Calculated properties

Compound, Space group, System, Functional, Mean atomic volume [Å^3/atom]
trigonal Ca₂Al₂Se₅, P-3m1, +1.5% biaxial strain parallel to (0001), DFT-LDA, 25.2